Within r2SCAN+rVV10, PdTiZr [Amm2, orthorhombic] is found to have a volumetric mass density of 7.60 g/cm3, an energy above the convex hull of competing phases of 49 meV/atom, an atomization energy per atom of 5.54 eV/atom and a DOS at the Fermi level of 1.11 per eV per atom. LaBaO(102) [P4/nmm, tetragonal] was studied in r2SCAN, where its work function φ equals 2.44 eV. LiSbSe2 [I41/amd] was studied in r2SCAN+rVV10, where its formation energy per atom equals -0.72 eV/atom. Within r2SCAN, Fe7Hf2 [C2/m, monoclinic] is found to have a V/N of 13.7 Å^3/atom. The (023) surface of Ba2CdAs2 [Cmc21] was studied in r2SCAN+rVV10 (remark: may be polar), where its E_surf equals 0.73 J m⁻². Li6Si [R-3m] was studied in r2SCAN, where its net magnetization equals 0.00 μ_B/atom. Within r2SCAN, IrLa [P6_3/mmc, hexagonal] is found to have a shear modulus of 31 GPa and an E of 84 GPa. Ga8IrZr2 [P4/mmm, tetragonal] was studied in r2SCAN, where its formation energy per atom equals -0.50 eV/atom. Ag2ZnGeSe4 [I-4] was studied in r2SCAN, where its volumetric mass density equals 5.60 g/cm3, its energy above the convex hull of competing phases equals -2 meV/atom and its atomization energy per atom equals 3.05 eV/atom. Within r2SCAN, SnHgAg2TeSe3 [P1, triclinic] is found to have a shear modulus of 12 GPa and an E of 34 GPa. BiSbS3 [Pnma, orthorhombic] was studied in r2SCAN+rVV10, where its V/N equals 25.0 Å^3/atom. Within r2SCAN+rVV10, Mo2VO6(101) [P4_2/mnm, tetragonal] is found to have a work function φ of 5.44 eV. Pd32B [Pm-3m, cubic] (spin polarisation off) was studied in r2SCAN+rVV10, where its V/N equals 14.5 Å^3/atom. NbHfC2 [C2/m, monoclinic] was studied in r2SCAN, where its volumetric mass density equals 10.39 g/cm3, its energy above the convex hull of competing phases equals 0 meV/atom and its DOS at the Fermi level equals 0.26 per eV per atom. Sc12Cu11Sr12LiSe36 [Imm2, orthorhombic] was studied in r2SCAN, where its formation energy per atom equals -1.72 eV/atom. Au8NbO32As7 [C2, monoclinic] was studied in r2SCAN, where its volumetric mass density equals 5.96 g/cm3, its energy above the convex hull of competing phases equals 26 meV/atom and its atomization energy per atom equals 3.87 eV/atom. Within HSE06, Ga6Sr4O12Se [I-43m, cubic] is found to have a calculated min. direct gap of 3.53 eV and a calculated E_gap with SO coupling of 3.45 eV. Within r2SCAN, the neutral point defect V(O) in ordered Hf0.5Zr0.5O2 [P2_1/c, monoclinic] is found to have a ΔM_tot per vacancy of 0.00 μ_B. Cu4SnP10 [R3m] was studied in r2SCAN, harmonic, where its r2SCAN-calculated lowest optical vibrational frequency at Γ (minus sign for imaginary modes) equals 68 cm-1, its ω_max(Γ) (r2SCAN, no LO-TO splitting) equals 494 cm-1, its lowest phonon frequency at cell-doubling wave vectors from r2SCAN (negative values denote imaginary modes) equals 47 cm-1, its wavenumber of the largest imaginary mode at the r²SCAN level (written as negative, 0 if absent) equals 0 cm-1, its phonon cutoff frequency from r2SCAN equals 504 cm-1 and its r2SCAN phonon frequency averaged over all modes equals 267 cm-1. A15 OsMo3(100) (sites: 1) was studied in RPA, on RPBE's structures, where its RPA adsorption energy of OH equals -1.55 eV. Co2Fe [P4/mmm, tetragonal] was studied in OFR2, where its volumetric mass density equals 8.74 g/cm3 and its DOS at the Fermi level equals 0.83 per eV per atom. ThCl2 [P6_3/mmc, hexagonal] was studied in r2SCAN+rVV10, where its volumetric mass density equals 6.14 g/cm3, its energy above the convex hull of competing phases equals 69 meV/atom and its atomization energy per atom equals 5.08 eV/atom. Ti2Pd9Sb [P4/mmm] was studied in r2SCAN, where its bulk elastic modulus equals 182 GPa. Within r2SCAN, against HSE06's band edges, the point defect Mg(O) in beta-MoMgO4 is found to have a depth of the deepest CTL from the closest band edge of 2.44 eV.